Simulation summary

rhombohedral C1 Ga1 V2 in #160
functional: PET-OMat-S (machine-learned potential)
bulk modulus: 162 GPa

orthorhombic Cu2 Mg3 Ni1 Y6 in #65
functional: PBEsol
density of states within about 0.4 eV of the Fermi level: 0.848 states/eV per atom
highest zone-centre vibration of the computed cell: 221.7 cm⁻¹
energy of mixing from MgY2Cu and MgY2Ni in the P4/mmm structure: -4.603 meV/atom

orthorhombic Si1 Ta1 in #62
functional: OFR2
calculated band gap: 0.00 eV

orthorhombic Co2 Mo1 Ta1 in #65
functional: PBEsol
energy of formation: -0.06 eV per atom

hexagonal Cu3 Sn1 in #194
functional: HSE06
lowest optical phonon at the zone centre (negative if imaginary): 87.06 cm⁻¹

trigonal Ba3 Ca1 O9 Ta2 in #164
functional: r2SCANh
calculated band gap: 4.72 eV

tetragonal Al1 Mg2 Nb1 O6 in #87
functional: MACE-MPA-0 (machine-learned potential)
volume: 10.7 Å³ per atom

tetragonal ordered Cd<sub>0.4</sub>Zn<sub>0.6</sub>Te in #119, using the Mg<sub>2</sub>Zn<sub>3</sub>Te<sub>5</sub> cell parameters
functional: r2SCAN+D3(BJ)
calculated smallest direct gap: 1.560 eV
observed: Cd0.4Zn0.6Te (alloy, zinc blende, F-43m): optical gap 1.7 eV (film, direct; thermally evaporated, annealed at 400 C in Ar, UV-VIS-NIR spectroscopy)